| formula | space group | functional | E_f [eV atom⁻¹] |
|---|---|---|---|
| Mg2Pd5ZnSi2 | #127 | DFT-r2SCAN | -0.6 |
| Sr2SBr2 | #164 | r²SCAN+rVV10 | -2.4 |